First-principles data

Task: estimate the GGA-PBEsol result for LiVF₃ in R3̄, No. 148 (biaxially strained by +1% in the (0001) plane, cell otherwise fixed) (remark: doubtful).
Answer: mean electron mass 4.86 electron masses

Task: estimate the GGA-PBEsol result for SnSi₅C₆ in R3, No. 146.
Answer: mean electron mass 0.38 electron masses

Task: estimate the rev-vdW-DF2 result for WO₂Br₂ in Pmma, No. 51 (-1% axial strain in the [100] direction) (remark: doubtful).
Answer: mean electron mass 0.41 electron masses

Task: estimate the DFT-LDA result for MgHg₂S₃ in P3m1, No. 156.
Answer: mean electron mass 0.05 electron masses

Q: What does GGA-PBEsol give for Cs₂Cd₂Cl₃Br₃ in Pmm2, No. 25?
A: The mean electron mass is 0.19 electron masses.

Task: estimate the GFN1-xTB (tight binding) result for Mo₄Se₄TeS₃ in Cm, No. 8.
Answer: mean electron mass 0.92 electron masses

Q: What does LAK give for HfTi₃O₈ in Cm, No. 8 (remark: doubtful)?
A: The mean electron mass is 2.53 electron masses.

Task: estimate the GGA-PBEsol result for MgGeTi2O6 in R3 (+3% biaxial strain in the (11-20) plane, other dimensions held).
Answer: mean electron mass 1.82 electron masses

Task: estimate the r²SCAN+D3(BJ)-ATM result for Cs₄BiTaCl₁₂ in R3̄m, No. 166 (remark: doubtful: the result may have an error that comes from the set-up or the analysis).
Answer: mean electron mass 3.93 electron masses

Q: What does DFT-LDA give for YInGa₄Al₂N₈ in Pm, No. 6 (+2.4% strain along the [100] axis, no transverse cell relaxation)?
A: The mean electron mass is 0.19 electron masses.

Q: What does GGA-PBEsol give for a sheet of WMoS2Se2 (+0.75% biaxial strain in its plane)?
A: The mean electron mass is 0.42 electron masses.

Task: estimate the GGA-PBEsol result for α-PbF2 in Pnma.
Answer: mean electron mass 0.87 electron masses